tetragonal RuRhPd [P4/nmm] by r²SCAN -> bulk resistivity times mean free path along the axis where the product is largest 11.1 ×10⁻¹⁶ Ω m²
rhombohedral LiLa<sub>2</sub>Al<sub>3</sub> [R-3m] by r²SCAN -> bulk resistivity times mean free path along the axis where the product is largest 27.4 ×10⁻¹⁶ Ω m²
monoclinic Zr<sub>4</sub>Nb<sub>2</sub>C<sub>3</sub>P<sub>3</sub> [C2/c] by r²SCAN -> bulk resistivity times mean free path along the axis where the product is largest 45.5 ×10⁻¹⁶ Ω m²
orthorhombic CaAu<sub>5</sub>Al<sub>2</sub> [Immm] by r²SCAN -> bulk resistivity times mean free path along the axis where the product is largest 16.2 ×10⁻¹⁶ Ω m²
orthorhombic Cr<sub>3</sub>Mn<sub>3</sub>B<sub>8</sub> [Pmm2] by r²SCAN -> bulk resistivity times mean free path along the axis where the product is largest 23.1 ×10⁻¹⁶ Ω m², degree of transport spin polarisation -16 %
monoclinic Ag<sub>8</sub>InGa<sub>4</sub> [C2/m] by r²SCAN -> bulk resistivity times mean free path along the axis where the product is largest 14.8 ×10⁻¹⁶ Ω m²
rhombohedral YPdCu<sub>2</sub>Ga<sub>4</sub> [R-3m] by r²SCAN -> bulk resistivity times mean free path along the axis where the product is largest 26.3 ×10⁻¹⁶ Ω m²
tetragonal Cu<sub>3</sub>SiS<sub>4</sub> [I-42m] by r²SCAN -> bulk resistivity times mean free path along the axis where the product is largest 24.0 ×10⁻¹⁶ Ω m²
hexagonal Sr<sub>2</sub>Mg<sub>6</sub>Al<sub>3</sub> [P-62m] by r²SCAN -> bulk resistivity times mean free path along the axis where the product is largest 31.0 ×10⁻¹⁶ Ω m²
Ca2YIn [P4mm] by r²SCAN -> bulk resistivity times mean free path along the axis where the product is largest 32.0 ×10⁻¹⁶ Ω m², degree of transport spin polarisation -15 %
CaSn2Ge [P4/mmm] by r²SCAN -> bulk resistivity times mean free path along the axis where the product is largest 16.4 ×10⁻¹⁶ Ω m²
tetragonal Ti<sub>4</sub>AgIn<sub>3</sub> [I4/mmm] by r²SCAN -> bulk resistivity times mean free path along the axis where the product is largest 102 ×10⁻¹⁶ Ω m²
PdCuAu5 [Cmmm] by r²SCAN -> bulk resistivity times mean free path along the axis where the product is largest 12.8 ×10⁻¹⁶ Ω m²
TaNbW4Mo2 [P-4m2] by r²SCAN -> bulk resistivity times mean free path along the axis where the product is largest 10.9 ×10⁻¹⁶ Ω m²
YRuP [Pnma] by r²SCAN -> bulk resistivity times mean free path along the axis where the product is largest 42.0 ×10⁻¹⁶ Ω m²
tetragonal TiNi<sub>14</sub>Al [P4/mmm] by r²SCAN -> bulk resistivity times mean free path along the axis where the product is largest 15.7 ×10⁻¹⁶ Ω m², degree of transport spin polarisation 47 %